DFT results

reduced-density amorphous InGaZnO<sub>4</sub> (ρ = 5.24 g cm⁻³), In atom (bonded to 4 O; to 5 O without the defect; 2.10 Å from the defect) at an O vacancy holding one H (charge +1; as H on metal; the missing O was bonded to 1 In, 1 Ga and 1 Zn; nearest metals In at 2.1 Å, Zn at 2.4 Å, Ga at 3.3 Å, In at 3.5 Å and Zn at 3.7 Å) / r2SCAN (remark: such values missed their lab check, which had only other elements; a learned potential made the glass; includes a lasting rearrangement of the glass) / ¹¹⁵In nuclear quadrupole coupling constant (C_Q): -256 MHz / EFG tensor asymmetry: 0.59